DFT results

compound  system  method  remark  result
MoCl4/NH3 thermal ALD process for Mo on Mo(111)  doses: 10 Pa for 2 s then 100 Pa for 10 s, with 5 s purges  a mean-field microkinetic model on RPBE//rev-vdW-DF2 (worse than guessing on published processes)  this model missed its lab check; saturation is unsure, as dense layers rebuild the surface; etching; that may be false, as this functional puts deposition too far uphill; etching may be this functional's error  net Mo growth per cycle at 400 °C -1.4 atoms/nm²
thermal ALD of Mo3Si on Si-terminated Mo3Si(110) from MoH2Cp2, then SiH4  doses: 10 Pa for 2 s then 100 Pa for 10 s, with 5 s purges  a mean-field microkinetic model on rev-vdW-DF2 (worse than guessing on published processes)  this model missed its lab check; growth from the precursor alone may be false; the model has no sink for the precursor's carbon, so any that stays limits growth; no growth of Mo3Si, with solid C favoured; that may be false, as this functional puts deposition too far uphill  net Mo growth per cycle at 200 °C 0.00 atoms/nm²; net Si growth per cycle at 200 °C 0.00 atoms/nm²
three-pulse thermal ALD process for MoSi2 with MoO2Cl2 first, SiH4 second and H2 third on Si-terminated tetragonal MoSi2(112)  doses: 10 Pa for 2 s then 100 Pa for 10 s then 100 Pa for 10 s, with 5 s purges  a mean-field microkinetic model on rev-vdW-DF2 (worse than guessing on published processes)  this model missed its lab check; some by-products' volatility is assumed; saturation is unsure, as dense layers rebuild the surface; no growth of MoSi2, with solid SiO2 favoured; that may be false, as this functional puts deposition too far uphill  net Mo growth per cycle at 300 °C 0.00 atoms/nm²; net Si growth per cycle at 300 °C 0.00 atoms/nm²; net Mo growth per cycle at 400 °C 0.00 atoms/nm²; net Si growth per cycle at 400 °C 0.00 atoms/nm²